Computed values

potassium sodium nickel fluoride KNaNiF4 (space group Fmm2), external pressure of 2.5 GPa
functional: DFT-r2SCAN
CBM effective mass: 5.15 m_0

PbHfO3 (space group I4/m), +1% biaxial strain in the (001) plane
functional: DFT-PBEsol
CBM effective mass: 0.39 m_0

barium titanium zirconium oxide Ba3Ti2ZrO9 (space group Cmmm)
functional: r2SCAN+rVV10
CBM effective mass: 0.68 m_0

cadmium zinc sulfide Cd2Zn3S5 (space group R3m), +3.6% (0001) biaxial strain
functional: DFT-PBE
CBM effective mass: 0.13 m_0

lead cadmium sulfide PbCd2S3 (space group Cc), uniaxially strained by -3.6% along [010]
functional: DFT-PBE
CBM effective mass: 0.62 m_0

ilmenite NaBiO3 (space group R-3)
functional: DFT (LDA)
CBM effective mass: 0.34 m_0

BaMgTe2O7 (space group Ama2)
functional: DFT-PBEsol
CBM effective mass: 1.10 m_0

WSeS (space group P-6m2), uniaxially strained by -1.5% along [11-20]
functional: PBE+D3(BJ)
remark: doubtful
CBM effective mass: 0.54 m_0